β-phase Ga2O3 (C2/m) at a doping level of 1.6×10²¹ cm⁻³ (Ta substituting for 4.17% of the Ga atoms), periodic array of neutral dopants, site beside 6 O, at the undoped r2SCAN lattice, no spin-orbit coupling by TASK on r2SCAN geometries (remark: the same calculation in HSE06 missed its lab check; dopant states pin the Fermi level, so the carrier count is an estimate) → optical effective mass along a (undoped host with as many electrons in rigid bands) 0.478 m_e, optical effective mass along b (undoped host with as many electrons in rigid bands) 0.452 m_e, optical effective mass normal to a and b (undoped host with as many electrons in rigid bands) 0.447 m_e
titanium-doped β-Ga2O3 (C2/m) at a doping level of 9.5×10²⁰ cm⁻³ (2.5% of the gallium sites), periodic array of neutral dopants, site beside 6 O, at the undoped r2SCAN lattice, no spin-orbit coupling by r²SCAN (remark: the same calculation in HSE06 missed its lab check; dopant states pin the Fermi level, so the carrier count is an estimate) → optical effective mass along a (undoped host with as many electrons in rigid bands) 0.312 m_e, optical effective mass along b (undoped host with as many electrons in rigid bands) 0.312 m_e, optical effective mass normal to a and b (undoped host with as many electrons in rigid bands) 0.300 m_e
β-Ga2O3 (C2/m) with Br on 2.78% of the O sites (1.6×10²¹ cm⁻³), periodic array of neutral dopants, site beside 3 Ga (1 of them tetrahedral), at the undoped r2SCAN lattice, no spin-orbit coupling by HSE06 on r2SCAN geometries (remark: this method missed its lab check; forms that distort the whole host were lower) → optical effective mass along a (undoped host with as many electrons in rigid bands) 0.482 m_e, optical effective mass along b (undoped host with as many electrons in rigid bands) 0.460 m_e, optical effective mass normal to a and b (undoped host with as many electrons in rigid bands) 0.457 m_e
β-phase Ga2O3 (C2/m) at a doping level of 3.2×10²¹ cm⁻³ (F substituting for 5.56% of the O atoms), periodic array of neutral dopants, site beside 3 Ga (1 of them tetrahedral), at the undoped r2SCAN lattice, site symmetry m, no spin-orbit coupling by LAK on r2SCAN geometries (remark: the same calculation in HSE06 missed its lab check; another form is close in energy, and other methods may prefer it) → optical effective mass along a (undoped host with as many electrons in rigid bands) 0.614 m_e, optical effective mass along b (undoped host with as many electrons in rigid bands) 0.578 m_e, optical effective mass normal to a and b (undoped host with as many electrons in rigid bands) 0.570 m_e
β-Ga2O3 (C2/m) with Cl on 5.56% of the O sites (3.2×10²¹ cm⁻³), periodic array of neutral dopants, site beside 3 Ga (1 of them tetrahedral), at the undoped r2SCAN lattice, no spin-orbit coupling by TASK on r2SCAN geometries (remark: the same calculation in HSE06 missed its lab check) → optical effective mass along a (undoped host with as many electrons in rigid bands) 0.648 m_e, optical effective mass along b (undoped host with as many electrons in rigid bands) 0.576 m_e, optical effective mass normal to a and b (undoped host with as many electrons in rigid bands) 0.571 m_e
tantalum-doped β-Ga2O3 (C2/m) at a doping level of 6.3×10²⁰ cm⁻³ (1.67% of the gallium sites), periodic array of neutral dopants, site beside 6 O, at the undoped r2SCAN lattice, no spin-orbit coupling by TASK on r2SCAN geometries (remark: the same calculation in HSE06 missed its lab check) → optical effective mass along a (undoped host with as many electrons in rigid bands) 0.421 m_e, optical effective mass along b (undoped host with as many electrons in rigid bands) 0.403 m_e, optical effective mass normal to a and b (undoped host with as many electrons in rigid bands) 0.396 m_e
β-phase Ga2O3 (C2/m) at a doping level of 3.2×10²¹ cm⁻³ (Hf substituting for 8.33% of the Ga atoms), periodic array of neutral dopants, site beside 6 O, at the undoped r2SCAN lattice, no spin-orbit coupling by TASK on r2SCAN geometries (remark: the same calculation in HSE06 missed its lab check) → optical effective mass along a (undoped host with as many electrons in rigid bands) 0.648 m_e, optical effective mass along b (undoped host with as many electrons in rigid bands) 0.576 m_e, optical effective mass normal to a and b (undoped host with as many electrons in rigid bands) 0.571 m_e
β-phase Ga2O3 (C2/m) at a doping level of 3.2×10²¹ cm⁻³ (Sn substituting for 8.33% of the Ga atoms), periodic array of neutral dopants, site beside 6 O, at the undoped r2SCAN lattice, site symmetry m, no spin-orbit coupling by r²SCAN (remark: the same calculation in HSE06 missed its lab check) → optical effective mass along a (undoped host with as many electrons in rigid bands) 0.625 m_e, optical effective mass along b (undoped host with as many electrons in rigid bands) 0.583 m_e, optical effective mass normal to a and b (undoped host with as many electrons in rigid bands) 0.574 m_e